Simulation summary

GGA-PBEsol gives CuLa3(110) in P4/mmm (10.3 Å thick) an E_vac − E_F of 2.88 eV.
HSE gives a (110) film of Ni4Zn (about 12 Å thick ({210} on the underlying cubic axes), with Co for the outermost Ni) (remark: doubtful) an E_vac − E_F of 4.08 eV.
r²SCAN+D3(BJ)-ATM predicts that AlBaGa(11-20) in P-6m2 (13.3 Å thick) has an E_vac − E_F of 3.17 eV.
AM05 gives C2Ga2MoTa3(11-20) in P3m1 (7.7 Å thick) an E_vac − E_F of 3.58 eV.
LDA predicts that an isolated sheet of Hf2S4Se2V in C2/m (2 monolayers) has an E_vac − E_F of 5.99 eV.
v2-sregTM predicts that the (0001) surface of Fe3Si in P63/mmc (4.1 Å film) has an E_vac − E_F of 4.95 eV.
PBEsol+SOC predicts that NdP2Rh2(100) in P4/nmm (4.1 Å thick) has an E_vac − E_F of 3.94 eV.
vdW-DF2 gives Hf2N5Zr3(110) in I4/mmm (9.1 Å thick) an E_vac − E_F of 2.92 eV.
HSE predicts that Ni3Sr2(100) in Immm (6.3 Å thick) has an E_vac − E_F of 2.62 eV.
GGA-PBEsol gives AuHf2Rh2(100) in P4/mbm (11.0 Å thick) an E_vac − E_F of 3.90 eV.
r²SCAN gives CLa6O5(010) in C2/m (10.9 Å thick) an E_vac − E_F of 2.72 eV.
GGA-PBEsol predicts that Fe6HfSn6(10-11) in P6/mmm (4.1 Å thick) (remark: not the ground state) has an E_vac − E_F of 4.52 eV.